Calculated properties

DFT-PBEsol predicts that N solute at the Σ9 (221)[1-10] STGB in bcc Mo (1.12 solutes per nm² of boundary) (remark: the same calculation in r2SCAN missed its lab check) has a ΔE_seg of the lowest-energy segregation site vs. the most stable bulk Mo site (negative = favourable) of -2.35 eV.